Crystal & Symmetry & System & Functional & Remark & Result \\
\hline
uncovered (110) face of tantalum & - & surface Ta atom (bonded to 10 Ta, and to 2 C of the adsorbate; level with the adsorbate-free surface's top heavy atom; one of 2 alike) beside intact adsorbed hexafluoroacetylacetone (enol), areal coverage of 0.81 per square nanometer & r²SCAN ΔSCF on r²SCAN+rVV10 geometries & its lab check passed, but had no case like this & core-level Ta 4f7/2 binding energy (from the Fermi level, calibrated to one measured line) 21.98 eV; core-level Ta 4f7/2 binding-energy shift (relative to the substrate's own line) 0.41 eV; initial-state part of the Ta 4f7/2 shift (relative to the substrate's own line) 0.43 eV; final-state (screening) part of the Ta 4f7/2 shift (relative to the substrate's own line) -0.02 eV \\
rutile SnO$_{2}$ & P4$_{2}$/mnm & Y dopant on a Sn site, charge 0, spin 1/2, about Cs symmetry, nucleus: Sn with 6 O at 1.99 to 2.14 Å, 2.14 Å from the atom with the most spin & r²SCAN on HSE06 geometries & - & net spin on the atom (in its Voronoi cell) -0.007 electrons \\
clean Ti(0001) single-crystal surface & - & ordered monolayer of the phosphonic acid C12H27O3P (R-PO(OH)2 → RPO3H* + ½ H2, R = dodecyl), molecules packed at 4.49 per nm², 1 to a cell & r²SCAN+rVV10 on rev-vdW-DF2 geometries & not checked against measurements; r2SCAN+rVV10's magnetism here may be an artefact; without spin, though the layer may be magnetic & reaction energy per molecule (from the uncoated surface and the gas, negative if favourable) -5.15 eV \\
amorphous-phase Ga$_{2}$O$_{3}$ & - & one Kr atom, lowest-energy interstitial site of one cell, centre 2.58 Å from the nearest pristine host atom, shortest contact with the host Kr···O 2.89 Å & r²SCAN on r²SCAN+rVV10 geometries & not checked against measurements; a learned potential made the glass & solution energy (from the free gas, negative if bound) 0.87 eV \\
C2 Si1 Ti3 & P6$_{3}$/mmc & Fe dopant on a Ti site, lowest-energy inequivalent site & optB86b-vdW on r²SCAN geometries & not checked against measurements & solution energy (against bulk Fe and bulk Ti) 2.39 eV \\
reaction CH$_{2}$CCH(CH$_{2}$)O* + O* → CH$_{2}$CH(O)CCH* + OH* on the Ir(100) surface & - & - & RPBE//rev-vdW-DF2 & not checked against measurements & reaction energy (each species adsorbed separately) -0.25 eV \\
Al1 Ir1 & Pm-3m & random distribution of W on the Ir sublattice, 2.8 defects per 100 lattice sites, i.e. 6% of the Ir sublattice & DFT (PBEsol) & - & density of states at the Fermi level 0.18 states/(eV atom) \\
monoclinic ZrO$_{2}$ & P2$_{1}$/c & N interstitial defect, M$_{tot}$ = 0 μ_B at q = +5, M$_{tot}$ = 1 μ_B at q = +4, metastable state at q = +5 & hybrid DFT (HSE06) & one charge is never the lowest (negative U); an unsure charge correction; the host itself traps this carrier about as well & transition level above valence band (+5/+4) 0.44 eV; transition level below conduction band (+5/+4) 4.85 eV \\
Si(110) with a monolayer of H (one on each outermost Si atom) & - & etch step (*Si)(*SiH)2Si• + CH3F(g) → (*Si)(*SiH)2SiF + CH3(g) (the dangling bond taking F from CH3F), periodic slab with a lateral area of 1.25 nm² & transition-state theory on HSE06-D3(BJ)//r²SCAN+rVV10 with a ωB97M-V cluster correction & r2SCAN+rVV10 missed its lab check on barriers; semilocal DFT tends to lower or remove radicals' barriers & log10 of the rate of crossing the barrier in s⁻¹ (from the gas at 1 Torr, per free site, 25 °C) -10.6; log10 of the rate of crossing the barrier in s⁻¹ (from the gas at 1 Torr, per free site, 250 °C) -4.3; log10 of the rate of crossing the barrier in s⁻¹ (from the gas at 1 Torr, per free site, 600 °C) -0.7; log10 of the rate constant of crossing the barrier in s⁻¹ (from the adsorbed state, 25 °C) -3.1 \\
Mg1 O1 & Fm-3m & Ti dopant on a Mg site, charge 0, spin 1, about C2h symmetry, nucleus: Ti with 6 O at 2.14 to 2.19 Å, part of the defect and with the most spin & PBEsol on HSE06 geometries & transition-metal guests' couplings missed their lab check; the orbital term is left out, and may be large & axial ⁴⁷Ti hyperfine coupling b (A∥ = a + 2b) -7.00 MHz \\
gas-phase abstraction from IrH(CO)$_{4}$ by atomic oxygen to form Ir(CO)$_{4}$ and OH & - & - & transition-state theory with Eckart tunneling on r²SCAN-D4//ωB97X-D3(BJ) & not checked against measurements; overstated, as the saddle lies below the reactants; strong spin-orbit coupling is left out & log10 of the rate constant in cm³ molecule⁻¹ s⁻¹ (100 °C, high-pressure limit) -9.5; log10 of the rate constant in cm³ molecule⁻¹ s⁻¹ (200 °C, high-pressure limit) -9.8; log10 of the rate constant in cm³ molecule⁻¹ s⁻¹ (300 °C, high-pressure limit) -10.0; log10 of the rate constant in cm³ molecule⁻¹ s⁻¹ (400 °C, high-pressure limit) -10.2 \\
a shorted capacitor of polar (Pca21) HfO2 (001) between Ti-ended TiN(111) electrodes & - & 8 cation planes thick, rock-salt TiN strained to fit the film, abrupt single-domain model, polarization counted from cubic fluorite, with 1/2 O removed and 1/2 N added for each outermost cation at its top interface, at the bottom electrode & r²SCAN+rVV10 & this method missed its lab check; a band edge is near the Fermi level in r2SCAN+rVV10, so carriers may spill into the film; includes any change in the interface's bonding & effective screening length -0.022 Å \\
otherwise clean Ge(001)-2×1 & - & reaction BCl* → B* + Cl* (decomposition of an adsorbed fragment; the group's Cl moves to a surface Ge atom that is bonded to its site) bridging neighbouring atoms of two dimers in one row (Ge and Ge), 2.56 nm² cell & rev-vdW-DF2//r²SCAN+rVV10 & not checked against measurements; the reference surface relaxed to a lower form; the surface rearranged as it relaxed & reaction energy 0.61 eV \\
P substituting for Al at the Σ7 (321)[-111] symmetric tilt grain boundary in CsCl-type RuAl & - & 1.0 solute atoms per nm² & r²SCAN + Landauer transport & this method missed its lab check on pure metals' clean boundaries; may not be converged & specific resistance added to the clean boundary's -0.070 fΩ m²; specific resistance 1.05 fΩ m²; mean electron reflection probability 58.9 %; Landauer conductance per area 0.5619 ×10¹⁵ S/m² \\
aqueous silicon–hydrogen bond oxidation in the Si(SiH$_{3}$)F$_{2}$–H cluster model of Si with H$_{2}$SO$_{5}$ as the oxidizer & - & extra explicit H2O: 3, etchant: 1 M and preassociated, oxidation: multistep & ωB97M-V/SMD//B3LYP-D4 & this method missed its lab check; in ωB97M-V/SMD it lies below a neighboring minimum, so is no barrier from that side & Gibbs energy of the first transition state relative to the separated reactants (Si-O forms and H transfer, 25 °C) 54.1 kJ/mol \\
wurtzite AlN & P6$_{3}$mc & Hf dopant on an Al site neighboring a Zn dopant on an Al site, charge -1, spin 1/2, about Cs symmetry, nucleus: Al with 4 N at 1.89 to 1.93 Å, 2.99 Å from the atom with the most spin, mean of 2 alike & r²SCAN on HSE06 geometries & - & quadrupole coupling eQVzz/h of ²⁷Al -1.35 MHz; net spin on the atom (in its Voronoi cell) 0.119 electrons \\
the gas-phase dissociative electron attachment e⁻ + MgCl(NiPr2) → MgCl + NiPr2⁻ & - & - & ωB97M-V//ωB97X-D3(BJ) & not checked against measurements & thermochemical threshold energy at 0 K 2.39 eV \\
monoclinic HfO2 & P21/c & Al on Hf's site next to Zr on Hf's site, charge 0, spin 1/2, about C1 symmetry, nucleus: O with 1 Al at 1.85 Å and 2 Hf at 2.04 to 2.13 Å, 2.65 Å from the atom with the most spin & r²SCAN on HSE06 geometries & a lower, rearranged state exists; in a test radical the isotropic part was over 25% off the all-electron value & isotropic ¹⁷O hyperfine coupling a -10.5 MHz; axial ¹⁷O hyperfine coupling b (A∥ = a + 2b) -9.46 MHz \\
the reaction CH3OH* → CH3O* + H* on Ru(0001) precovered with 1.3 dmbd per nm² & - & 1.59 nm² cell, dmbd: 2,3-dimethylbutadiene & rev-vdW-DF2 & this method missed its lab check on clean surfaces' barriers; the clean surface's cell may differ in width & energy of the transition state less that on the clean surface, both relative to the gas -0.05 eV \\
gas-phase addition Mo((CH3)3CN)2(N(CH3)2)2 + HCl → Mo((CH3)3CNH)((CH3)3CN)(N(CH3)2)2Cl & - & - & r²SCAN-D4//ωB97X-D3(BJ) & not checked against measurements & activation enthalpy at 298 K (from separated reactants, singlet path) -51.9 kJ/mol \\
amorphous-phase Na$_{2}$Si$_{2}$O$_{5}$ & - & reaction Si-O + HF → Si-F + H-O of one molecule with one Si-O bond, for one representative 1.61 Å Si–O bond, attacked Si coordinated by 4 O, leaving O by 2 Si, Si–O–Si angle 162° & transition-state theory on r²SCAN+rVV10 & not checked against measurements; a learned potential made the glass; other bonds change too; the search is unsure in glasses with a metal; includes the molecule's move from another atom, where it may react more easily; leaves out any barrier to the bond's final parting; a higher saddle may lie on the way; no tunnelling or back reaction & log10 of the rate constant in s⁻¹ (once the molecule is beside the bond, 400 °C) 5.4; log10 of the rate constant in s⁻¹ (once the molecule is beside the bond, 900 °C) 8.4 \\
near-interface N dangling bond with two Si back bonds for Si$_{3}$N$_{4}$ on polar-oriented Al$_{0.25}$Ga$_{0.75}$N & - & 2.7 Å into the amorphous Si3N4 from interface 1, the metal face, (0001), of Al0.25Ga0.75N against Si3N4, total charge +1, reaction: among the atoms of N-H + H on an anion, a step that breaks Al-H, N-H and N-H and forms H-H and N-H & HSE06 + transition-state theory with a kT/h prefactor & one path at one site in one model; a more direct path may be much lower; not checked against measurements & log10 of the zero-point-corrected forward rate per second (at 125 °C) -14.5; log10 of the zero-point-corrected forward rate per second (at 400 °C) -3.1; log10 of the zero-point-corrected reverse rate per second (at 125 °C) -14.1; log10 of the zero-point-corrected reverse rate per second (at 400 °C) -2.8 \\
Cl1 Na1 & Fm-3m & pure shear stress on the (001) plane in the [110] direction & DFT (r2SCAN) & - & volume change (at 1.4% shear strain) 0.0 %; volume change (at 3.5% shear strain) 0.0 %; volume change (at 7% shear strain) 0.0 %; volume change (at 10.5% shear strain) -0.1 %; volume change (at 14% shear strain) -0.1 %; volume change (at 17.5% shear strain) -0.2 % \\
B1-phase AlN with Li occupying 2.08% and Hf occupying 4.17% of cation sites & - & stress-free, Al$_{45}$Hf$_{2}$LiN$_{48}$ SQS supercell, one configuration & DFT (r2SCAN) & not checked against measurements & lattice constant a 4.075 Å \\